First-principles data

Within DFT (r2SCAN), FeCoNi6 in P4/mmm is found to have a mean atomic volume of 10.8 A^3/atom.
tetrafluoromethane phase II (external pressure of 0.5 GPa) was studied in HSE06+D3, where its density ρ equals 2.321 g cm⁻³, its mean NN distance equals 1.325 Å, its shortest F nearest-neighbour distance equals 1.325 Å and its longest F bond length in the first coordination shell equals 1.325 Å.
Within DFT (PBEsol), the Cr-Co compound CrCo3 in I4/mmm (-1% (001) biaxial strain) (remark: doubtful) is found to have a mean atomic volume of 10.1 A^3/atom.
lithium silver oxide (Li5AgO4) in C2/m was studied in SCAN, where its electron effective mass equals 1.02 mₑ.
GdCuOSe in P4/nmm was studied in PBEsol+U, where its maximum local spin moment equals 6.852 μB.
Within MACE-MPA-0 (machine-learned potential), Fe3Co3Pt4 in P3m1 is found to have a mean atomic volume of 13.5 A^3/atom.
La2Ir3CuGa4 in P-4m2 (+1% biaxial strain in the (110) plane) was studied in PET-OMAD-S (machine-learned potential), where its energy difference ΔE with respect to the unstrained lattice equals 0.558 meV/atom and its mean in-plane stress σ_∥ (positive = tensile) equals 0.512 GPa.
mercury zinc sulfide (Hg3Zn2S5) in Cm was studied in hybrid DFT (HSE06), where its mean distance between the sulfur site and the 4 closest atoms equals 2.482 Å.
Within hybrid DFT (HSE06), HfTiFe3Sb2 in R3m is found to have a computed direct gap E_g,dir of 1.831 eV and a median optical transition energy of 3.769 eV.
zirconium titanium antimonide (Zr3TiSb4) in P-6m2 (P-6m2 ordering, 0% unlike pairs) was studied in r²SCAN+SOC (remark: doubtful: it includes the strain energy of another functional's geometry), where its heat of formation equals -0.72 eV/atom.
Within DFT (r2SCAN), BaBiAsO6 in P312 is found to have an electron effective mass of 0.50 mₑ.
Within BLYP, the Pt-Cd compound PtCd3 in I4/mmm is found to have a density of electronic states g(E) within roughly 0.2 eV on either side of the Fermi level of 0.322 states/eV per atom and an avg. Fermi velocity v_F of 10.19 10⁵ m/s.